Simulation summary

- orthorhombic LaSe2 [Immm, orthorhombic]: r2SCAN static dielectric constant ε_0 15
- monoclinic Zn2CdRbCsO4 [Cm, monoclinic]: r2SCAN static dielectric constant ε_0 13
- rhombohedral PbIn2Cl6 [R3, rhombohedral]: PBEsol static dielectric constant ε_0 14
- tetragonal RbKCs2Te2 [P-4m2, tetragonal]: PBEsol static dielectric constant ε_0 6
- orthorhombic Sr2Ba2SSe3 [Pmmm, orthorhombic]: PBEsol static dielectric constant ε_0 15
- Ba2InO3Br [P4/nmm]: r²SCAN+D3(BJ) static dielectric constant ε_0 19
- tetragonal BiBaO2Cl [I4mm, tetragonal]: PBEsol static dielectric constant ε_0 18
- rhombohedral ordered In0.5Al0.5P [R3m, rhombohedral], under biaxial strain of +1% in the (11-20) plane: PBEsol (remark: doubtful) static dielectric constant ε_0 12
- orthorhombic Zn3PbSeTe3 [Pmm2, orthorhombic], fixed PbCd3SeTe3 cell: PBEsol static dielectric constant ε_0 15
- Pb3SnO6 [R-3], -1% uniaxial strain along [11-20]: PBEsol static dielectric constant ε_0 49
- monoclinic ZnMg3O2S2 [C2, monoclinic]: r2SCAN static dielectric constant ε_0 8
- Ba3ZnO4 [R-3c]: r2SCAN static dielectric constant ε_0 23
- rhombohedral BiAlZn2O6 [R3, rhombohedral], under biaxial strain of -2% in the (11-20) plane: PBEsol (remark: doubtful) static dielectric constant ε_0 16
- monoclinic Nb3Li2NaO6 [Cm, monoclinic]: PBEsol static dielectric constant ε_0 15
- monoclinic Hf3N4 [C2/m, monoclinic]: r2SCAN static dielectric constant ε_0 43 [experimental value: Hf3N4 (amorphous): static permittivity 30 (film, grown by atomic layer deposition)]
- trigonal Sr2H3Br [P-3m1, trigonal]: r²SCAN+D3(BJ) static dielectric constant ε_0 10
- orthorhombic Ba5P4 [Cmce, orthorhombic]: PBEsol (remark: doubtful) static dielectric constant ε_0 28
- rhombohedral Pb2AlLiO6 [R3, rhombohedral]: r2SCAN static dielectric constant ε_0 15
- tetragonal ordered Cd0.5Zn0.5Te [I-42d, tetragonal]: PBEsol (remark: doubtful) static dielectric constant ε_0 12
- double perovskite La2MgGeO6, uniaxial [11-20] strain of +1%: PBEsol (remark: doubtful: the cells may differ in a second way, such as a distortion that only some of them made, so their differences needn't come from the stated change) static dielectric constant ε_0 25
- orthorhombic TlKSeS [Ima2, orthorhombic], uniaxial [010] strain of +1.5%: r2SCAN static dielectric constant ε_0 11
- rhombohedral TlLaNa2I6 [R3, rhombohedral], external pressure of 2 GPa: r2SCAN static dielectric constant ε_0 8
- cubic SiN2 [Pa-3, cubic], +2.4% (001) biaxial strain, out-of-plane dimension fixed: PBEsol static dielectric constant ε_0 12
- rhombohedral Zn3Be2STe4 [R3m, rhombohedral]: r2SCAN static dielectric constant ε_0 14